First-principles data

ωB97M-V//ωB97X-D3(BJ) run on gas-phase dissociative electron attachment e⁻ + GeEt → Ge⁻ + C2H5 (remark: not checked against measurements) finished: thermochemical threshold energy at 0 K = 1.27 eV
ωB97X-D3(BJ) run on oxidative addition (OA) saddle point of the gas-phase reaction CoCl2 + SiH4 → CoH(SiH3)Cl2, sextet path finished: magnitude of the imaginary frequency = 1326 cm-1, total Hirshfeld charge on the first reactant's atoms = -0.01 e, net spin population on the first reactant's atoms = 4.43
transition-state theory on rev-vdW-DF2//r2SCAN+rVV10 run on bare Cu(111), reaction Ru(chd)(CO)3 → RuC8H7O2* + H* + CO* (in which further bonds part too; Ru(chd)(CO)3 = tricarbonyl(1,3-cyclohexadiene)ruthenium), 0.88 nm² cell, gas at 10 Pa (remark: this method missed its lab check on sticking probabilities; a lower, reacted state exists; with estimated vibrations) finished: Arrhenius activation energy of the reaction from the adsorbed state (250 °C) = 1.15 eV, log10 of the rate constant of the reaction from the adsorbed state in s⁻¹ (250 °C) = 3.3, log10 of the reaction probability per collision (250 °C) = -9.9
PBE0-D3(BJ) run on gas-phase reaction ZnMe(NHiPr) → ZnMe(NH2) + propene (remark: not checked against measurements) finished: activation enthalpy at 298 K (one step) = 253.7 kJ/mol, activation entropy at 298 K and 1 bar (one step) = -12 J/(mol K)
rev-vdW-DF2 run on CH2CHCHC* → CHCHCHC* + H* on W(110) finished: C-H distance in the transition state (breaking bond) = 1.53 Å, magnitude of the transition state's imaginary frequency (rigid slab) = 999 cm-1, net Bader charge on the adsorbate in the transition state = -1.82 e, zero-point correction to the forward barrier = -0.12 eV
r2SCAN-D4//ωB97X-D3(BJ) run on gas-phase dissociation Ru(allyl)Br → RuBr + allyl (remark: not checked against measurements) finished: bond dissociation energy at 0 K = 3.19 eV
RPBE on r2SCAN geometries run on Y substituted at the W position in non-crystalline W2N, sample mean, one value per site (remark: not checked against measurements; a learned potential made the glass) finished: substitution energy (against bulk Y and bulk W) = 0.76 eV
harmonic transition-state theory on r2SCAN+rVV10//rev-vdW-DF2 run on SiICH3* → CH3* + SiI* on Si-terminated tetragonal MoSi2(112) (remark: the same calculation in rev-vdW-DF2 missed its lab check on barriers; the surface itself rearranges) finished: log10 of the forward rate constant in s⁻¹ (200 °C) = -0.1, log10 of the forward rate constant in s⁻¹ (300 °C) = 2.2, log10 of the forward rate constant in s⁻¹ (400 °C) = 3.8, log10 of the backward rate constant in s⁻¹ (300 °C, per site at unit coverages) = 0.1
scalar-relativistic MP2 run on pair of neutral C and Tl atoms in vacuum, lowest state found, impact parameter b = 0, vs. E_cm (remark: not checked against measurements; lacks spin-orbit coupling, which matters here) finished: distance of closest approach (at 1 eV) = 1.635 Å, distance of closest approach (at 3 eV) = 1.532 Å, distance of closest approach (at 10 eV) = 1.352 Å, distance of closest approach (at 30 eV) = 1.140 Å, distance of closest approach (at 100 eV) = 0.887 Å
r2SCAN with HSE06 band edges run on beta-silicon nitride [P6_3/m], Ar interstitial (remark: a lower state may be missing) finished: only stable charge = 0.00 e
PBEsol + Landauer transport run on W at the (11-23)[1-100] symmetric tilt grain boundary in hcp Ru, on Ru sites, solute coverage 3.63 atoms/nm² (remark: the same calculation in r2SCAN missed its lab check on pure metals' clean boundaries; may not be converged) finished: specific resistance added to the clean boundary's = 0.023 fΩ m², specific resistance = 0.671 fΩ m², mean electron reflection probability = 53.7 %, Landauer conductance per area = 0.8011 ×10¹⁵ S/m²
ωB97M-V//PBE0-D3(BJ) run on the gas-phase reaction [Cd(NMe2)2]2 → 2 Cd(NMe2)2 (remark: not checked against measurements) finished: dissociation enthalpy at 298 K = 136.6 kJ/mol, Gibbs energy of reaction at 298 K and 1 bar = 80 kJ/mol, Gibbs energy of reaction at 500 K and 1 bar = 39 kJ/mol, Gibbs energy of reaction at 700 K and 1 bar = 0.0 kJ/mol
r2SCAN+rVV10 run on Ag(001)/P4mm-KNbO3(001)/Ag(001) junction in short circuit, 17 cation planes thick, ending in NbO2, fcc Ag strained to fit the film, abrupt single-domain model, polarity named as it started, planes counted from the interface that the polarization points away from (remark: not checked against measurements; the film lost most of its polarization as it relaxed) finished: out-of-plane polar cation-anion offset in cation plane 1 = 0.24 Å, out-of-plane polar cation-anion offset in cation plane 2 = 0.14 Å, out-of-plane polar cation-anion offset in cation plane 3 = 0.20 Å, out-of-plane polar cation-anion offset in cation plane 4 = 0.11 Å, out-of-plane polar cation-anion offset in cation plane 5 = 0.16 Å, out-of-plane polar cation-anion offset in cation plane 6 = 0.09 Å
RPBE run on MgO [Fm-3m], in shear on (001) along [100], other stresses relaxed finished: true shear stress (at 1.4% shear strain) = 1.94 GPa, true shear stress (at 3.5% shear strain) = 4.83 GPa, true shear stress (at 7% shear strain) = 9.57 GPa, true shear stress (at 10.5% shear strain) = 14.1 GPa, true shear stress (at 14% shear strain) = 18.2 GPa, true shear stress (at 17.5% shear strain) = 21.5 GPa
ωB97M-V//ωB97X-D3(BJ) run on the gas-phase dissociative ionization e⁻ + FeCp(CO)2 → FeCp(CO)⁺ + CO + 2 e⁻ (remark: not checked against measurements; a ground state's spin is unsure) finished: thermochemical threshold energy at 0 K = 8.11 eV
r2SCAN-D4/SMD//B3LYP-D4 run on Ge–Ge bond oxidation in Ge(GeH3)2(OH)-GeH3 (a germanium cluster model) by H2O2 in aqueous solution, 3 additional explicit water molecules, 1 M etchant, single-step oxidation (remark: this method missed its lab check) finished: Gibbs energy of the reactant complex relative to the separated reactants (25 °C) = 16.4 kJ/mol, Gibbs energy of the transition state relative to the separated reactants (2 Ge-O bonds form, Ge-Ge breaks, O-O breaks and 2 H transfers, 25 °C) = 89.8 kJ/mol, Gibbs energy of the product complex relative to the separated reactants (25 °C) = -348.2 kJ/mol
RPBE at r2SCAN's lattice run on zinc-blende ZnSe [F-43m], Al on Zn's site, charge +1, Td symmetry, local vibrational mode: the only one, 3-fold degenerate finished: harmonic wavenumber (64-site cell, one k-point) = 354 cm-1
HSE run on beta-gallium oxide [C2/m], N incorporated on the O sublattice, 3-coordinate O site, mean O–Ga bond length 1.91 Å, spin-only moments 0 μB (charge +3) and 1 μB (charge +2), charge +3 in a higher-lying local minimum (remark: one charge is never the lowest (negative U); a lower electronic state was found) finished: mass-weighted displacement ΔQ between the charge states (+3/+2) = 3.07 amu^½ Å, largest displacement of an atom between the charge states (+3/+2) = 0.23 Å
optB88-vdW//rev-vdW-DF2 run on Mo(CH2CHCHCH2) + O → Mo(CH2CHCCH2) + OH reaction with all species adsorbed on Mo(110) (remark: the same calculation in rev-vdW-DF2 missed its lab check) finished: activation barrier from the separately adsorbed reactants = 1.81 eV
ωB97M-V//r2SCAN+rVV10 run on amorphous SiO2 with 4.1 OH per 100 Å² of surface, reaction O-H* + Ru(EtCp)2 → O-Ru(EtCp)* + EtCpH (Ru(EtCp)2 = bis(ethylcyclopentadienyl)ruthenium) at a full inhibitor layer of methanesulfonic acid (bound by MeSO3H + OH* → CH3SO3* + H2O; 3.4 per nm²), surface cell area 1.45 nm² (remark: not checked against measurements; a spectator ligand has slipped on or left its metal; one patch of a glass that a learned potential made; the slab has a lower form) finished: transition-state energy (relative to the separated reactants) = 3.30 eV, activation barrier (from the adsorbed state) = 4.17 eV, reaction energy (from the separated reactants to the adsorbed products) = 3.14 eV
ωB97M-V/SMD//B3LYP-D4 run on the aqueous cleavage of the Si-N bond of Si(OH)3-NHBH2 (a cluster model of SiBN) by water, 3 further explicit waters, in pure water, associative path (remark: this method missed its lab check; ωB97M-V's Si-N barriers are far below those from measured etch rates) finished: Gibbs energy barrier at 25 °C (largest rise from the reactants or any minimum reached first) = 111.9 kJ/mol, log10 of the Eyring rate per bond in s⁻¹ (25 °C, in pure water) = -6.8
rev-vdW-DF2 run on CH2NH adsorbed at the (011) face of PtSi with Si termination (axis convention b < a < c) finished: zero-point energy change on adsorption = 0.07 eV, net Bader charge on the adsorbate = -1.23 e, work function change on adsorption (one adsorbate per 1.58 nm²) = -0.40 eV, highest harmonic wavenumber of the adsorbate = 3460 cm-1
PBE0-D3(BJ) run on gaseous Co(CO)2(NO)(py), py: pyridine finished: Co-C distance (centre to ligand) = 1.798 Å, shortest Co-N distance (centre to ligand) = 1.686 Å, longest Co-N distance (centre to ligand) = 2.048 Å, intrinsic atomic orbital charge on the central Co = 0.75 e, Bader charge on the central Co = 0.80 e
r²SCAN run on amorphous In-Ga-Zn-O (In:Ga:Zn = 1:3:2), O atom (bonded to 3 Ga at 1.83 to 2.04 Å), pristine structure from quench run 3 (remark: such values missed their lab check; a learned potential made the glass) finished: quadrupole coupling C_Q of ¹⁷O = 4.43 MHz, field-gradient asymmetry η = 0.23
rev-vdW-DF2 run on SiClN(C(CH3)(NCH3))(CH3) adsorbed on Si-terminated IrSi(011) (axes b < a < c) (remark: this method missed its lab check) finished: formation energy (against CH4(g), NH3(g), SiH4(g), HCl(g) and H2(g)) = 0.05 eV
B2GP-PLYP-D3(BJ)//ωB97X-D3(BJ) run on gas-phase DEA reaction WF2Cl4 + e⁻ → WFCl4⁻ + F (remark: not checked against measurements) finished: thermochemical threshold energy at 0 K = 0.89 eV
HSE06 on r2SCAN+rVV10 geometries run on polar orthorhombic ZrO2 (space group 29) with cation-site Ca at 3.12% and compensating O vacancies on 1.56% of the O sublattice, (111) film, ε_xx = ε_yy = +2%, single SQS cell (Zr31CaO63), lowest unconstrained switching pathway found, 32 f.u. switched finished: calculated band gap (at the transition state) = 5.4 eV
GGA-PBEsol run on rock salt-type Al0.83Sc0.17N:Lu (16.7% of cations), stress-free, Al32Sc8Lu8N48 SQS supercell, one configuration (remark: the same calculation in r2SCAN+rVV10 missed its lab check) finished: energy relative to the wurtzite phase = 91.3 meV per formula unit
r²SCAN run on hafnon (hafnium silicate), Ti interstitial migration, path: the lowest for long-range travel along one line, charge +2 (remark: the supercell may bias an open shell's anisotropy; not checked against measurements) finished: slope of the migration barrier with tensile biaxial strain in the (001) plane = -75 meV/%, slope of the migration barrier with tensile strain under uniaxial stress along [100] (minimum over orientations) = -41 meV/%, slope of the migration barrier with tensile strain under uniaxial stress along [100] (maximum over orientations) = -30 meV/%
r2SCAN+rVV10 run on polar orthorhombic (Pca21) Hf0.5Zr0.5O2 with Si on 6.25% of the cation sites, coherent with the (111) plane of the polar phase at 0% biaxial strain, in its own most stable orientation, one SQS supercell (Hf15Zr15Si2O64) finished: effective coordination number of O = 3.1, mean bond length of O = 2.078 Å
r2SCAN+rVV10 run on polar orthorhombic ZrO2 (space group 29) with cation-site Bi at 6.25% and compensating O vacancies on 1.56% of the O sublattice, cell relaxed to zero stress, single Zr30Bi2O63 SQS, all units switched together through Pbcm, oxygen penetrating the cation planes (remark: not checked against measurements) finished: switching barrier = 126.7 meV per formula unit, energy of the reversed state relative to the start, with the dopants left in place = 1.3 meV per formula unit, spontaneous polarization (half the charge switched along c) = 66.3 μC/cm²
r2SCAN + a Boltzmann size-effect model run on Ag2GeLi [Fm-3m], (001) single crystal, transport along [110], fully diffuse surface scattering (p = 0) (remark: not checked against measurements; its bulk resistivity comes from a calculation that missed its lab check; the phonons aren't converged) finished: square-wire resistivity at 295 K (5 nm wide) = 36.8 μΩ cm, square-wire resistivity at 295 K (10 nm wide) = 24.6 μΩ cm, square-wire resistivity at 295 K (20 nm wide) = 18.6 μΩ cm